Crystal; Space group; Case; Theory; Result
Na₈SnGe₇O₁₂; R3; -; r2SCAN; total magnetic moment per atom 0.00 μB per atom
nickel cobalt telluride Ni₃CoTe₈; R3̄; -; r2SCAN; cell volume per atom 22.3 Å³ per atom
scandium sulfide Sc₂S₃; Fddd; (010)-oriented surface; the study of adsorption in HSE06+D4 (starting from r2SCAN's structures); ΔE_ads of S (HSE06-D4) -0.04 eV
CsTi2W7Si18N36; P-6m2; -; r2SCAN; "largest atomic magnetic moment 0.11 μB; saturation magnetisation μ_0M_s 0.01 T; abs((N_↑ − N_↓)/(N_↑ + N_↓)) at EF 26 %"